When SrTiO3 in the cubic Pm-3m structure with 12.5% of the Ti atoms replaced by Hf (2.1×10²¹ cm⁻³) (periodic array of neutral dopants, at the undoped r2SCAN lattice, site symmetry m-3m) is calculated with r²SCAN (remark: not checked against measurements; forms that distort the whole host were lower), the average first-shell distance around hafnium is 2.011 Å, the displacement of the Hf atom from its ideal lattice site is 0.00 Å and the ⟨dNN⟩ of the replaced atom in the pure host is 1.953 Å.